compound	space group	case	experiment	method	calculated E_g^dir [eV]
(0 1 0)-oriented Cs2BaSn2S4 surface	C2/m	t_film = 6.2 Å	-	r2SCAN	2.252
GaAl4N5	I4/m	(110) surface, 18.3 Å film	-	HSE06	3.613
(0001)-oriented corundum-type In2O3 surface	-	t_film = 4.9 Å	bulk In2O3 (Ia-3): optical gap = 3.7 eV	WC	1.321
Sr2ZnO2I2	I4/mmm	2D slab, 1L	-	LDA	2.763
(0 1 0)-oriented Ba2SrIn2As4 surface	C2/m	t_film = 8.7 Å	-	HSE06	0.299
MgPb2Sn2S5	R3m	-	-	HSE06	0.579
(1 1 0)-oriented Ba2MgBi2 surface	Cmc2_1	t_film = 19.2 Å	-	rev-vdW-DF2	0.485
(11-20)-oriented AlBiS2 surface	R-3m	t_film = 7.0 Å	-	rev-vdW-DF2	0.573
(0 1 0)-oriented Ag2CdGeSeTe3 surface	Cm	t_film = 8.8 Å	-	HSE06	1.360
InGa3P3As	R3m	(11-20) surface, 9.9 Å film	-	MS0	1.482
(11-20)-oriented CsAcS2 surface	R-3m	t_film = 4.4 Å	-	HSEsol	3.438
(0 1 0)-oriented Bi2SSe2 surface	Pnma	t_film = 8.1 Å	-	HSE12	2.595